DFT results

tetragonal Tb5 Tl3 (I4/mcm), (211) face / r2SCAN meta-GGA / work function: 3.0 eV
hexagonal Ru3 W1 (P6₃/mmc), (101̄3) face / r2SCAN meta-GGA / work function: 4.5 eV
Ti2Mo2C3 (C2/m), (31-1) surface / GGA-PBEsol / work function: 4.1 eV
monoclinic C4 Ti2 V3 (C2/m), (312̄) face / r2SCAN meta-GGA / work function: 4.0 eV
orthorhombic Cu5 Ga2 Pd1 (Pbam), (021) face / r2SCAN meta-GGA / work function: 4.6 eV
tetragonal Ga3 Nb5 (I4/mcm), (101) face / GGA-PBEsol / work function: 4.1 eV
tetragonal La2 Ni4 Si3 Zn1 (P4̄m2), (112) face, spin-unpolarized / r2SCAN meta-GGA / work function: 3.5 eV
hexagonal Bi2 In2 Sr1 (P6₃/mmc), (101̄0) face / r2SCAN+rVV10 / work function: 3.8 eV
orthorhombic Ag5 Ca2 (Ibam), (112) face / r2SCAN meta-GGA / work function: 3.3 eV
monoclinic N2 Zr5 (C2/c), (211̄) face / r2SCAN meta-GGA / work function: 3.1 eV
hexagonal B6 Li1 Nb2 (P6/mmm), (112̄1) face / r2SCAN+rVV10 / work function: 4.6 eV
CuAl2-type Ta₂Ni, (112) face, spin-unpolarized / r2SCAN meta-GGA / work function: 4.3 eV
tetragonal S4 Si1 Y5 (I4/m), (001) face / r2SCAN meta-GGA / work function: 2.6 eV
PrPd4Sb2 (P42/mnm), (310) surface / r2SCAN meta-GGA / work function: 4.1 eV
hexagonal La1 Sn1 Zn1 (P6₃/mmc), (0001) face / r2SCAN+rVV10 / work function: 1.9 eV
orthorhombic La2 N1 Ni1 (Cmcm), (101) face, spin-unpolarized / r2SCAN meta-GGA / work function: 2.4 eV
hexagonal Ca1 Cu3 Ga2 (P6/mmm), (112̄0) face / r2SCAN meta-GGA / work function: 4.0 eV
Y2AgTe (Cmcm), (010) surface / r2SCAN meta-GGA / work function: 3.6 eV
orthorhombic Ga1 Ni2 Y2 (Immm), (013) face, spin-unpolarized / r2SCAN meta-GGA / work function: 3.4 eV
bcc Fe (Im3̄m), (100) face / r2SCAN meta-GGA / work function: 3.7 eV; vs experiment: work function 4.67 eV (α, single crystal, (100) face, electropolished, cleaned by argon ion bombardment and annealing)
orthorhombic Ca2 La1 Zn1 (Cmcm), (041) face / r2SCAN+rVV10 / work function: 2.9 eV
monoclinic Se3 Zr2 (C2/m), (101̄) face / r2SCAN meta-GGA / work function: 4.0 eV
Cu2ScTe3 (C2/m), (40-1) surface / r2SCAN+rVV10 / work function: 5.2 eV
Ca3Au2Bi2 (Cmmm), (111) surface / r2SCAN meta-GGA / work function: 3.6 eV